First-principles data

At the r2SCAN level, ordered Hg0.5Zn0.5S (space group P-4m2) shows a bulk modulus of 68 GPa.
At the r2SCAN+U level, Ni4RaO8 (space group R-3m) shows a field gradient Vzz (Ra) of -86.4 ×10²¹ V/m² and a field gradient's asymmetry (Ra) of 0.00.
According to r2SCAN, CoNdGe3 (space group I4mm) has an interband ε2 (3 eV) of 16 and an interband ε2 (5 eV) of 11.
At the r2SCAN level, Y4N2Te2S (space group C2/m) shows an electron density of states mass of 1.6 m_e, an effective density of conduction states at 300 K of 5e+19 per cm³, a distance to the next conduction band of 1.48 eV, a hole mass of 0.42 m_e, a hole density of states mass of 0.68 m_e and an effective density of valence states at 300 K of 1.4e+19 per cm³.
At the r2SCAN+rVV10 level, DyCsSiS4 (space group P2_12_12_1) shows a mean Bader basin volume (Cs) of 38.0 Å³, a mean Bader basin volume (Dy) of 15.8 Å³, a mean Bader basin volume (Si) of 5.3 Å³ and a mean Bader basin volume (S) of 31.2 Å³.
According to r2SCAN, CrMoAs4 (space group Cm) has a log moment slope with log volume of 2.16 and a hydrostatic bulk modulus of 109 GPa.
At the r2SCAN level, GaMn2C (space group R-3m) shows a mean Bader basin volume (Mn) of 9.9 Å³, a mean Bader basin volume (Ga) of 16.2 Å³ and a mean Bader basin volume (C) of 9.3 Å³.
According to r2SCAN, AuAgPt2Ca4 (space group R-3m) has a mean Bader basin volume (Ca) of 13.3 Å³, a mean Bader basin volume (Pt) of 33.4 Å³, a mean Bader basin volume (Ag) of 27.4 Å³ and a mean Bader basin volume (Au) of 30.7 Å³.
At the r2SCAN level, Mn5V4Si (space group P4/mmm) shows a volume of 13.1 Å³/atom.
According to HSE06, Nb3MnO8 (space group Cm) has a sizes of the largest moments within atomic spheres (Mn) of 4.08 μB and a sizes of the largest moments within atomic spheres (Nb) of 0.33 μB.
According to r2SCAN, CoLa2PN (space group P2_1/m) has a mean Bader basin volume (La) of 21.6 Å³, a mean Bader basin volume (Co) of 14.1 Å³, a mean Bader basin volume (P) of 26.2 Å³ and a mean Bader basin volume (N) of 14.6 Å³.
According to r2SCAN+rVV10, Ga2BiAs (space group P-4m2) has a mean Bader charge (Ga) of 0.52 e, a mean Bader charge (Bi) of -0.32 e and a mean Bader charge (As) of -0.71 e.